Computed values

According to AM05, CdMg$_2$Zn$_2$STe$_4$ (Cm, #8) (remark: doubtful: it includes the strain energy of another functional's geometry) has an energy of mixing from CdZn4STe4 and CdMg4STe4 in the Imm2 structure of 9.717 meV/atom.